First-principles data

amorphous InGaO_x (In/Ga = 1/1), O atom (bonded to 2 In and 2 Ga at 1.92 to 2.32 Å), defect-free, melt-quenched sample 1 by r2SCAN (remark: such values missed their lab check; a learned potential made the glass) → ¹⁷O C_Q 3.52 MHz, electric-field-gradient (EFG) asymmetry η 0.27
bare W(110), tetrakis(dimethylamido)molybdenum adsorbed on a full inhibitor layer of (dimethylamino)trimethylsilane (bound by SiMe3(NMe2) → SiC5H14N* + ½ H2; 2.0 per nm²), less one molecule per cell,, 1.48 nm² cell, gas at 10 Pa by transition-state theory on optB88-vdW//r2SCAN+rVV10 (remark: not checked against measurements; with estimated vibrations) → log10 of the equilibrium fractional coverage by the intact molecule at 250 °C, ignoring reactions 0.0
clean m-HfO2(-111) surface with an adsorbed Ta_4 cluster, most stable of the structures adsorbed flat by r2SCAN+rVV10 → smallest Ta-Ta separation within the cluster 2.42 Å, shortest distance to a surface O atom 2.09 Å, total Bader charge of the cluster 1.23 e, net spin magnetization of the cluster by Hirshfeld partitioning 0.0 μB, metal–support adhesion energy of the whole cluster, with the free cluster held in its adsorbed shape (positive if bound) 9.48 eV
the aqueous cleavage of the Si-Si bond of Si(OH)F-Si on an edge of a ten-atom cage cut from silicon and capped with H, as on a (100) face (a cluster model of silicon) by OH⁻, 3 further explicit waters, etchant at 1 mol/L, associative path by PBE0-D3(BJ)/SMD//B3LYP-D4 (remark: this method missed its lab check) → free energy of the pre-reaction complex with respect to the isolated reactants at 25 °C -31.6 kJ/mol, Gibbs energy of activation for TS1 measured from the separated reactants (Si-O formation and H transfer, 25 °C) 35.3 kJ/mol, Gibbs free energy of the first intermediate (adduct) relative to the separated reactants at 25 °C -26.4 kJ/mol, relative Gibbs energy of TS2 (Si-Si cleavage, 25 °C, separated reactants = 0) -18.5 kJ/mol, ΔG of the second intermediate vs. separated reactants (bond broken, new group bound to the center, 25 °C) -37.5 kJ/mol, G(TS3, H transfer) − G(isolated reactants) at 25 °C -28.7 kJ/mol